Computed values

* NbP (I41md), +2% biaxial strain in the (001) plane: DFT-PBE volume 16.3 Å³/atom
* lead zirconate titanate 50/50 (#99), +0.8% uniaxial strain along [100]: PET-OMat-S (machine-learned potential) energy relative to the unstrained cell 0.415 meV/atom, uniaxial stress, positive in tension 1.190 GPa